We ran DFT (PBEsol) on Nb5TaAsP5 (Cm) and found that its unit-cell parameter a is 11.83 Å, its b-axis length is 3.327 Å and its c is 10.04 Å.